Calculations on hexagonal PtNi5 (#187) with PET-OMat-S (machine-learned potential) yield a volume per atom of 12 Å3/atom.
With rev-vdW-DF2, we obtain for GaAlO2 (R-3m) (remark: without LO-TO splitting) an ω_max(Γ) of 692 cm^-1.
Calculations on orthorhombic Ca3MgO4 (#65) (uniaxial [001] strain of +1.6%) with rigid-ion Morse (force field) yield a volume per atom of 13 Å3/atom.
Calculations on AgInGa4S4Se4 (P-42m) (+2.25% shear strain between [110] and [001]) with r2SCAN+D4 yield a strain-induced change in total energy of 0.698 meV per atom and a stress in shear of 0.420 GPa.
With DFT (PBEsol), we obtain for Mg2SeTe (R-3m) a reciprocal of the direction-averaged inverse hole effective mass of 0.298 mₑ, a modulus of rigidity (Hill average) of 37.67 GPa, a modulus of elasticity (Hill average) of 92.54 GPa, a stiffness matrix element C11 of 106.1 GPa and a stiffness matrix element C12 of 31.35 GPa.
Calculations on tetragonal CsNaMg2As2 (#99) with r2SCAN meta-GGA yield a volume per atom of 29 Å3/atom.
With HSE06+BSE, we obtain for tetragonal Sr3Sc2O5S (#123) (+2.25% biaxial (001) strain at constant perpendicular cell length) a refractive index at 589 nm including excitonic effects of 2.281.
With GLLB-SC, we obtain for 2H-copper(I) aluminate (#194) a calculated bandgap of 3.4 eV.
With SOGGA, we obtain for triclinic MgGa2S3Se (#1) an enthalpy of formation of -0.8 eV per atom.
With PET-MAD-S 1.6 (machine-learned potential), we obtain for orthorhombic Ba4SSe3 (#47) a volume per atom of 36 Å3/atom.
With r2SCAN+D3(BJ), we obtain for monoclinic Hf2SnSSe5 (#8) (uniaxial [010] strain of +2%) a softest optical mode frequency at q = 0 (negative if unstable) of 46.49 cm^-1.
With r2SCAN+SOC, we obtain for rhombohedral HgZn3S4 (#160) a volume per atom of 21 Å3/atom.